Formula  Symmetry  Case  Functional  Remark  Result
Ag₂SeSnTe₂  Cmc2₁  F replacing Te  r2SCAN+rVV10 with HSE06 band edges  further charges may be stable  transition level above valence band (+1/-1) 0.32 eV; transition level below conduction band (+1/-1) 0.22 eV
BaMo3Se3  P63/m  Ba and Mo on each other's sites, charge: 0  r2SCAN  ends as another defect, in which an exchanged atom lies far from the site that it was given  energy to exchange two nearby atoms 7.47 eV
half-Heusler NiSbSc  F-43m  Ge replacing Sb  HSE06  -  transition level above valence band (0/-1) 0.02 eV; transition level below conduction band (0/-1) 0.37 eV
Ge2SeS  Pmc21  F on Se's site  r2SCAN+rVV10 with HSE06 band edges  -  emission width at 300 K (hole capture at charge -1) 0.30 eV